formula & symmetry & case & method & remark & highest optical phonon frequency at Γ [1/cm] \\
\hline
In₄Ga₄As₃Sb₅ & Pmm2 & - & PET-OMat-S (machine-learned potential) & without LO-TO splitting & 219 \\
NbMoSi₄ & Cmme & - & PET-OMAD-S (machine-learned potential) & without LO-TO splitting & 381 \\
Mg₂SnSiO₆ & Cm & - & MACE-MPA-0+D3(BJ) (machine-learned potential) & without LO-TO splitting & 844 \\
WO3 & Pm-3m & - & DFT-PBEsol & without LO-TO splitting & 579 \\
BaPbSn₂O₆ & Amm2 & - & MACE-MPA-0 (machine-learned potential) & without LO-TO splitting & 676 \\
ordered NaCl₀.₈Br₀.₂ & I4/mmm & on the lattice of Ag5Cl4Br & PET-OMat-S (machine-learned potential) & without LO-TO splitting & 238 \\
TaWMoP3 & P3m1 & - & PET-OMat-S (machine-learned potential) & without LO-TO splitting & 430 \\
rock-salt ScBi & - & +1% uniaxial strain along [111] & DFT-PBEsol & without LO-TO splitting & 198 \\